Simulation summary

When FeCu4S4 [I-42m, no. 121] is calculated with PBEsol+DMFT, the max. long-lived d moment (PM state) is 2.814 μB and the max. instantaneous d moment is 3.017 μB.
When hexagonal Mn3Ge [P63/mmc] (+2.4% biaxial strain in the (0001) plane, other dimensions held) is calculated with PBEsol+DMFT, the max. long-lived d moment (PM state) is 3.318 μB and the max. instantaneous d moment is 3.530 μB.
When Ag4TiTe4 [I-42m, no. 121] is calculated with PBEsol+DMFT, the max. long-lived d moment (PM state) is 0.000 μB and the max. instantaneous d moment is 1.599 μB.
When NiAlH6 [R-3, no. 148] is calculated with PBEsol+DMFT, the max. long-lived d moment (PM state) is 0.051 μB, the max. instantaneous d moment is 0.967 μB and the quasiparticle mass renormalization is 1.075.
We ran PBEsol+DMFT on Cr6O [P-31m] and found that its max. long-lived d moment (PM state) is 0.454 μB, its max. instantaneous d moment is 2.127 μB and its quasiparticle mass renormalization is 1.543.
When Rb2NbSeCl5 [I4mm, no. 107] is calculated with PBEsol+DMFT, the max. long-lived d moment (PM state) is 0.000 μB and the max. instantaneous d moment is 1.565 μB.
We ran PBEsol+DMFT on CoNiAgIr [Pmm2, no. 25] (on the lattice of CoNiAgCu) and found that its max. long-lived d moment (PM state) is 1.101 μB, its max. instantaneous d moment is 1.726 μB and its quasiparticle mass renormalization is 2.400.
When ordered Hf0.5Zr0.5Mn2 [F-43m, no. 216] (-1% uniaxial strain along [110]) is calculated with PBEsol+DMFT, the max. long-lived d moment (PM state) is 0.810 μB, the max. instantaneous d moment is 2.178 μB and the quasiparticle mass renormalization is 1.810.
When ScPtCo4 [F-43m, no. 216] is calculated with PBEsol+DMFT, the max. long-lived d moment (PM state) is 0.843 μB, the max. instantaneous d moment is 1.603 μB and the quasiparticle mass renormalization is 2.305.
We ran PBEsol+DMFT on Nb2AuC [R-3m, no. 166] and found that its max. long-lived d moment (PM state) is 0.060 μB, its max. instantaneous d moment is 1.695 μB and its quasiparticle mass renormalization is 1.075.
When CaCo2Ge2 [I4/mmm, no. 139] is calculated with PBEsol+DMFT, the max. long-lived d moment (PM state) is 0.098 μB, the max. instantaneous d moment is 1.387 μB and the quasiparticle mass renormalization is 1.283.
We ran PBEsol+DMFT on C16 Zr2Ni [I4/mcm, no. 140] and found that its max. long-lived d moment (PM state) is 0.032 μB, its max. instantaneous d moment is 1.038 μB and its quasiparticle mass renormalization is 1.048.